DFT results

With DFT-HSE06, we obtain for zirconium on the indium site (Zr_{In}) in InAl3P4 (#215) (alloy with ordered site occupancies) (remark: this method missed its lab check on levels) an emission width at 300 K (hole capture at charge 0) of 0.23 eV.
Calculations on the reactant complex of the gas-phase protolysis MoCp2Cl2 + HI → MoCp2ClI + HCl (singlet spin state) with PW6B95-D3(BJ)//ωB97X-D3(BJ) (remark: not checked against measurements) yield an enthalpy at 298 K relative to the separated reactants of -35.8 kJ/mol.
Calculations on Ce substituting for Zn at the 180° domain wall on (21-30) in wurtzite ZnO (stepped IDB* (a kink each 2½ cells), propagating through movement of those kinks, net defect charge +2, one defect in each 89 Å² of wall) with r2SCAN+rVV10 (remark: one structure has almost no gap) yield a shortest bond of Ce (at its best place at the wall) of 2.11 Å, a Bader charge of Ce (at its best place at the wall) of 2.31 e, a shortest bond of Ce (in its preferred domain) of 2.12 Å and a Bader charge of Ce (in its preferred domain) of 2.30 e.
With DFT-r2SCAN, we obtain for an In atom (bonded to 5 O at 2.03 to 2.21 Å) in In-Ga-Zn oxide (amorphous, 2:1:2 metal atomic ratio) (pristine, quenched model 5) (remark: such values missed their lab check, which had only other elements; a learned potential made the glass) a quadrupole coupling C_Q of ¹¹⁵In of 226 MHz and a field-gradient asymmetry η of 0.85.
With DFT-r2SCAN, we obtain for crystalline InGaZnO4 (R3m) containing 4.9×10²⁰ cm⁻³ of substitutional Hf on 4% of the In positions (layered crystal, Ga and Zn never sharing a layer, neutral dopant supercell, cell not relaxed after doping (undoped r2SCAN lattice), 3m site, no spin-orbit) (remark: not checked against measurements; another form is close in energy, and other methods may prefer it) a Fermi level above the conduction band edge (undoped host with as many electrons in jellium) of 0.789 eV.
Calculations on a single Mo adatom on Al(111) with Zn in a quarter of its top layer with r2SCAN+rVV10 (remark: this method missed its lab check on metal adatoms; a lower site may have been missed; the adatom is metastable, as it's lower once it enters or rearranges the surface; the adatom is partly embedded, or the surface buckles under it; functionals disagree on its spin; the added element's arrangement is assumed) yield an adsorption energy from the free atom (negative if bound) of -2.842 eV.
With r2SCAN on HSE06 geometries, we obtain for a niobium–scandium defect pair (Nb_{Hf}–Sc_{Hf}) in monoclinic HfO2 (charge -1, spin 1/2, about C1 symmetry, nucleus: Nb with 7 O at 1.96 to 2.28 Å, part of the defect and with the most spin) (remark: transition-metal guests' couplings missed their lab check; much of the isotropic part may be the PAW potential's error; the PAW potential put a test molecule's isotropic part far off; the orbital term is left out, and may be large; in a test radical the isotropic part was over 25% off the all-electron value) an isotropic ⁹³Nb hyperfine coupling a of -268 MHz.
Calculations on MoCp2Cl2 adsorbed on Mo(110) precovered with 14.3 Al per nm² (surface cell area 1.75 nm²) with optB88-vdW//rev-vdW-DF2 (remark: the same calculation in rev-vdW-DF2 missed its lab check on clean surfaces) yield an adsorption energy (negative if bound) of -1.63 eV.